DFT results

rhombohedral CaNi12P6 (space group R-3m) was studied in DFT (r2SCAN), where its formation energy equals -0.5 eV/atom.
Within DFT (r2SCAN), Tl2PO3 (space group Pbca) is found to have a formation energy of -1.6 eV/atom.
Al2GeS (space group I-42d) was studied in DFT (r2SCAN), where its formation energy equals -0.5 eV/atom.
rhombohedral SrAgAuIn (space group R3m) was studied in DFT (r2SCAN), where its formation energy equals -0.5 eV/atom.
Within DFT (r2SCAN), monoclinic Zr8CO3 (space group C2/m) is found to have a formation energy of -1.6 eV/atom.
Within DFT (r2SCAN), Ba3Pt2In (space group P21/c) is found to have a formation energy of -0.8 eV/atom.
Within DFT (r2SCAN), monoclinic AgZn4Ga (space group C2/c) is found to have a formation energy of 0.1 eV/atom.
monoclinic Li2ScPaSe4 (space group P2/m) was studied in DFT (r2SCAN), where its formation energy equals -1.6 eV/atom.
tetragonal Sc4Ru3Ag (space group P4/mmm) was studied in DFT (r2SCAN), where its formation energy equals -0.6 eV/atom.
Within r²SCAN+rVV10, cubic ZnInBi (space group F-43m) is found to have a formation energy of 0.1 eV/atom.
Within DFT (r2SCAN), monoclinic Ba8MgAg2 (space group Cm) is found to have a formation energy of -0.1 eV/atom.
Within DFT (r2SCAN), tetragonal Cr2NiB2 (space group P4/mbm) is found to have a formation energy of -0.3 eV/atom.